Simulation summary

* model 2 of the amorphous SiO2/amorphous InGaZnO4 heterostructure, mean line of the regular Zn atoms inside the amorphous InGaZnO4 in a stack: HSE06 ΔSCF (remark: one small model of the interface) Zn 2p3/2 core level to amorphous InGaZnO4 VBM energy separation (calibrated to one measured peak) 1018.98 eV
* alpha-Al2O3 in No. 167, complex formed by Mg on the Al site and an O vacancy defect, q = -1: r²SCAN (remark: the vacancy's electrons may be shared out unevenly) O Bader charge (one atom, 2.2 Å from the defect center) -1.67 e, Al Bader charge (one atom, 2.2 Å from the defect center) 2.42 e, Al Bader charge (one atom, 2.3 Å from the defect center) 1.26 e, O Bader charge (one atom, 2.3 Å from the defect center) -1.67 e, avg. Bader charge (2 O sites, 2.4 Å from defect center) -1.66 e, Al Bader charge (one atom, 2.6 Å from the defect center) 2.40 e
* CH3C(CH2)(CH3)N adsorbed on the Mo (321) facet: rev-vdW-DF2 adsorbate net charge from Bader charge analysis -1.36 e, ΔΦ (after minus before adsorption) at one adsorbate per 1.11 nm² -0.38 eV, top harmonic vibrational frequency of the adsorbed species 2995 cm-1
* AlP in No. 216, Sb on Al's site at the intrinsic stacking fault on (111), q = 0: HSE06 on r2SCAN geometries (VASP) (remark: not checked against measurements) E_seg at the site nearest the fault plane, negative for binding -0.218 eV
* freestanding (100)-oriented antipolar Pbca HfO2 thin film with a thickness of 6 cation layers, Miller indices referred to a 10.0 × 5.2 × 5.0 Å cell, under -1.5% biaxial strain, clean surfaces: r2SCAN+rVV10 (remark: not checked against measurements) average nearest-neighbour bond length in cation plane 1 starting from the higher-vacuum-level face 2.061 Å, average nearest-neighbour bond length in cation plane 2 starting from the higher-vacuum-level face 2.093 Å, average nearest-neighbour bond length in cation plane 3 starting from the higher-vacuum-level face 2.121 Å, average nearest-neighbour bond length in cation plane 4 starting from the higher-vacuum-level face 2.123 Å, average nearest-neighbour bond length in cation plane 5 starting from the higher-vacuum-level face 2.117 Å, average nearest-neighbour bond length in cation plane 6 starting from the higher-vacuum-level face 2.075 Å
* the aqueous conversion of [Pb(C3H4N2)(OH)(H2O)2]⁺ (seesaw, singlet, ligand bound by 1 ring N, protonated at ring N) to [Pb(C3H3N2)(H2O)3]⁺ (seesaw, singlet, ligand bound by 1 ring N), balanced by liquid water; ligand, in any protonation state: imidazole: LC-ωPBE-D3(BJ)/SMD//B3LYP-D4 with no outer waters (remark: not checked against measurements) ΔG⦵ at 25 °C 23.7 kJ/mol
* gas-phase ion-pair formation e⁻ + SiCpF2 → SiCpF⁺ + F⁻ + e⁻: r2SCAN-D4//ωB97X-D3(BJ) (remark: not checked against measurements) reaction threshold energy from thermochemistry at 0 K 9.23 eV
* NbCoSi in No. 62, DFT-r2SCAN optimised structure, b_0 < a_0 < c_0: r2SCAN with spin–orbit coupling areal ballistic conductance for transport normal to the (001) plane 0.155 ×10¹⁵ S/m², areal ballistic conductance for transport normal to the (100) plane 0.134 ×10¹⁵ S/m², areal ballistic conductance for transport normal to the (010) plane 0.190 ×10¹⁵ S/m², areal ballistic conductance for transport normal to the (110) plane 0.174 ×10¹⁵ S/m², areal ballistic conductance for transport normal to the (101) plane 0.146 ×10¹⁵ S/m², areal ballistic conductance for transport normal to the (011) plane 0.185 ×10¹⁵ S/m²
* α-quartz SiO2 in P3221, Mg on Si's site next to N on O's site, charge -1, spin 1, about C1 symmetry, nucleus: Mg with 3 O at 1.84 to 1.86 Å and 1 N at 2.12 Å, part of the defect, 2.12 Å from the atom with the most spin: r2SCAN on HSE06 geometries C_Q(²⁵Mg) 21.7 MHz, spin density integrated over the atom's Voronoi cell -0.001 electrons
* isolated neutral B–Cd atom pair, lowest-lying state found, classical elastic scattering, repulsive part of the interaction, vs. relative kinetic energy: scalar-relativistic Hartree-Fock (remark: not checked against measurements) σ_MT(E = 100 eV) 2.49 Å², σ_MT(E = 300 eV) 1.42 Å², σ_MT(E = 1000 eV) 0.660 Å², σ_MT(E = 3000 eV) 0.281 Å²
* zinc-blende BN, Al interstitial, 1E20 defects/cc, defect charge +3, free-carrier scattering off: HSE06 (partly with r2SCAN force constants) + T-matrix and Boltzmann transport (remark: the same calculation in r2SCAN missed its lab check on dopants that give free carriers; the defect's scattering is probably a little low) κ_lat at 300 K with boundary scattering (L = 20 nm) 45.3 W/(m K), κ_lat at 300 K with boundary scattering (L = 100 nm) 90.4 W/(m K), κ_lat at 300 K with boundary scattering (L = 1000 nm) 161 W/(m K)
* Mo-site-doped 2H-MoTe2 (P63/mmc) with an atomic ratio Nb/(Mo + Nb) of 3.12% (4.1×10²⁰ cm⁻³), layered bulk, neutral dopants in a periodic supercell, undoped r2SCAN+rVV10 lattice parameters, without SOC: TASK on r2SCAN+rVV10 geometries (remark: not checked against measurements) relative band velocity at E_F (doped/undoped, with the dopant-array band-folding correction) 0.99, band-unfolding weight on the Fermi surface 75 %, site-projected band weight on Nb (Fermi surface) 5.3 %, percentage contribution of the replaced atom to the undoped band at the Fermi level 2.4 %
* surface reaction CCHC(C)CHO(ads) + O(ads) → CCHC(C)CO(ads) + OH(ads) on Ru(10-11): optB88-vdW//rev-vdW-DF2 (remark: not checked against measurements) surface reaction energy ΔE, each adsorbate in its own cell 0.74 eV
* amorphous Si3N4 with surface densities of 4.3 NH2 and 4.3 NH per nm², hexafluoroacetylacetone (enol) adsorbed, A = 1.16 nm² per cell: optB88-vdW//r2SCAN+rVV10 (remark: not checked against measurements; one patch of a glass that a learned potential made; the slab has a lower form) E_ads of the molecule (negative = bound) -0.96 eV
* gaseous LaCp3(C2H4): PBE0-D3(BJ) shortest La-C bond length (center to ligand) 2.806 Å, longest La-C bond length, centre to ligand 3.242 Å, intrinsic atomic orbital partial charge on the central lanthanum 1.08 e, net Bader charge on the La center 1.86 e
* GeS2 glass, one He atom, at the bottleneck of one simulation cell, within a ring of 9 Ge and 9 S, centered 2.38 Å from the nearest atom of the unperturbed glass, shortest contact He···S 2.76 Å: PBE0-D3(BJ) on r2SCAN+rVV10 geometries (remark: not checked against measurements; a learned potential made the glass) activation energy for permeation, from the gas phase to the top of the easiest path through the glass 0.24 eV, E_a for diffusion (highest transition state on the easiest route through the glass vs. the most stable site) 0.28 eV
* the reaction SiH2Cl2* → SiHCl2* + H* on Co/Si-terminated CoSi(100) precovered with 20.5 Co per nm², 1.17 nm² cell: RPBE//rev-vdW-DF2 (remark: the saddle is mainly another motion than the bond's breaking; it binds differently on the clean surface; further bonds break past the saddle) change in transition-state energy from the clean surface, with both energies relative to the gas 0.76 eV
* indium gallium oxide (amorphous, 1 In per 2 Ga), In atom (neighbours O at 2.10, 2.16, 2.18, 2.21, 2.23 and 2.45 Å; nearest metal Ga at 3.18 Å; 4.3 Å from the defect) at an O vacancy (charge +1; the missing O was bonded to 1 In and 2 Ga; nearest metals Ga at 1.8 Å, Ga at 2.0 Å, In at 2.3 Å, In at 3.3 Å and Ga at 3.5 Å): HSE06 on r2SCAN geometries (remark: not checked against measurements; a learned potential made the glass; it may ionize in a larger cell; this method's Ga and In couplings were 30 to 70% too small in two measured radicals; the isotropic part lacks core polarization; this form is never the stable one in HSE06) a_iso(¹¹⁵In) 124 MHz, ¹¹⁵In hyperfine coupling tensor principal component (smallest in magnitude) 122 MHz, ¹¹⁵In hyperfine coupling tensor principal component (intermediate in magnitude) 122 MHz, principal value of A(¹¹⁵In) with the largest magnitude 128 MHz
* gas-phase reaction GaMe2(GeH3) → GaMe2 + GeH3: r2SCAN-D4//PBE0-D3(BJ) (remark: not checked against measurements) bond dissociation enthalpy at 298 K 267.5 kJ/mol
* Si/Ti co-substituted Pca2₁ HfO2 (Si on 3.12% of cation sites, Ti on 3.12% of cation sites), zero stress, one Hf30SiTiO64 special quasirandom structure (SQS): r2SCAN+rVV10 crystal volume per cation-sublattice site 32.94 Å³, mean polar off-site displacement of the anion sublattice from fluorite 0.252 Å
* a free-standing (001) film of 2 cation layers cut from tetragonal (P42/nmc) ZrO2, indexed on a 3.6 × 3.6 × 5.2 Å cell, with 2 × (O replaced by 2 F) on each face per 26 Å² cell: PBEsol on r2SCAN+rVV10 geometries (remark: not checked against measurements; the film left that phase as it relaxed, and what it became depends on the search) surface excess energy per unit area, averaged over the top and bottom surfaces and referenced to the crystal and free HF and H2O at 0 K -1.230 J/m^2, E − E_ref (ref.: bulk monoclinic P21/c with isolated HF and H2O at 0 K) -913.0 meV per cation, ΔE per O → 2 F exchange vs. the bare slab (HF in, H2O out, negative if favorable) -1.998 eV, absolute vacuum-level difference between the two surfaces 0.00 eV
* hydroxylated MgO(111) surface with 13.1 bridging OH groups per nm², Mg atom (in HMgO; bonded to O, and to 3 O of the surface) of the adsorbed product of the step O-Mg(C5H5)* + H2O → O-Mg(OH)* + CpH (earlier: MgCp2 binds at O-H and loses Cp as CpH), adsorbate coverage of 1.09 per nm²: r2SCAN ΔSCF on r2SCAN+rVV10 geometries (remark: its lab check passed, but had no case like this; the product may have lower forms) Mg 2p3/2 relative binding energy (substrate line set to zero) 0.86 eV, initial-state part of BE(Mg 2p3/2) − BE(substrate Mg 2p3/2) 0.39 eV, final-state contribution to the Mg 2p3/2 core-level shift relative to the substrate peak 0.47 eV
* CoSi2(111) (bare, Si-Co-Si termination), B atom (in B2H5; bonded to 3 H and B, and to Si and Co of the surface) of reacted B2H6 (split into B2H5 (on Co and Si) and H (on Co)), adsorbate coverage of 0.91 per nm²: r2SCAN ΔSCF on r2SCAN+rVV10 geometries (remark: its lab check passed, but had no case like this; other products may be lower) B 1s BE (vs. E_F, one-point calibration to experiment) 189.65 eV
* substitutional H at the Ni site 0.5 Å below the Ni/Si-terminated NiSi(111) surface, axes b < a < c, H sits at the side of the vacancy, whose formation is included: r2SCAN+rVV10 on rescaled rev-vdW-DF2 geometries (remark: the same calculation in rev-vdW-DF2 missed its lab check on pure metals; metastable, as the impurity lies lower away from the site) substitution energy (H taken from gaseous ½ H2, Ni returned to ferromagnetic solid Ni) 1.39 eV, E_seg (vs. equivalent site 4.0 Å deep, negative when this site is preferred) -1.12 eV
* dimer-reconstructed Si(100)-(2×1) surface with each dimer atom capped by one F, etch step (*Ge)(*Si)SiF2 + F(g) → (*Si)SiF3 + *Ge• (F• breaking the Si-Ge back bond, from the Si side; once the site has reacted with 1 F2; Ge in place of one of the site's Si neighbours), surface area of 1.18 nm² per cell: r2SCAN+rVV10 (remark: not checked against measurements; the path was followed in a higher electronic state) energy of the product relative to the separated reactants -4.23 eV
* clean Y2O3(111) surface of the bixbyite phase, reaction YCl3* + PMe3(g) → YCl3(PMe3)* at a top Y atom (originally bonded to 5 O), surface area of 1.94 nm² per cell: rev-vdW-DF2//r2SCAN+rVV10 (remark: not checked against measurements; a state may be metastable) ligand-uptake reaction energy -0.87 eV
* the second intermediate in the aqueous cleavage of the Si-Si bond of Si(SiH3)F2-SiH3 (a cluster model of silicon) by H2F3⁻, 3 further explicit waters, etchant at 1 mol/L, associative path; at this point: with the bond broken and a new group on the center: B3LYP-D4/C-PCM Si–Si_LG distance (LG: leaving group) 4.219 Å
* the gas-phase reaction ZrCp2Me2 + NH3 → ZrCp2Me(NH2) + CH4: PBE0-D3(BJ) (remark: not checked against measurements) ΔH_298K for the reaction -103.9 kJ/mol, reaction entropy at 298 K and 1 bar -20 J/(mol K)
* monoclinic Ga2O3, C on the O site, O site with Ga coordination number 3 and average bond distance 1.91 Å, supercell moment 0 μB for charge +4, 1 μB for charge +3, metastable atomic arrangement for charge +4: HISS (remark: it has rearranged away from the named sites; one charge is never the lowest (negative U); an unsure charge correction; the host also self-traps holes; such values missed their lab check) E_em for hole capture at q = +3 (vertical, if radiative) 1.18 eV, vertical optical ionization energy, hole to the valence band, initial charge state +4 4.52 eV
* ZnO, Ca on the Zn site, uncharged defects, mean over crystal directions: HSE06 (partly with r2SCAN force constants) + T-matrix and Boltzmann transport (remark: the same calculation in r2SCAN missed its lab check) defect density required to reduce the lattice thermal conductivity by 10% at 300 K 4.3e+19 cm⁻³, defect density required to reduce the lattice thermal conductivity by 50% at 300 K 7e+20 cm⁻³
* dissociation of adsorbed W(CH2)(CH3) into adsorbed W(CH3) and CH2 on the Si-terminated (112) surface of tetragonal WSi2: harmonic transition-state theory on RPBE//rev-vdW-DF2 (remark: the surface itself rearranges) log10 of the reverse rate coefficient in s⁻¹ per surface site at 300 °C, for unit coverages of the reacting species 4.3
* indium gallium oxide (amorphous, 1 In per 1 Ga), In atom (bonded to 7 O; to 6 O without the defect; 3.94 Å from the defect) at an O vacancy (charge 0; the missing O was bonded to 3 In and 1 Ga; nearest metals Ga at 1.7 Å, In at 2.0 Å, In at 2.5 Å, In at 2.7 Å and In at 3.2 Å): r²SCAN (remark: such values missed their lab check, which had only other elements; a learned potential made the glass; it may ionize in a larger cell) ¹¹⁵In nuclear quadrupole coupling constant (C_Q) -208 MHz, quadrupolar asymmetry parameter η_Q 0.62